| Crystal | Symmetry | System | Theory | Computed VBM–CBM gap [eV] |
|---|---|---|---|---|
| AlAs$_2$In$_2$P | Cm | (010) surface plane, 8.4 Å film | HSE06@PBE | 1.87 |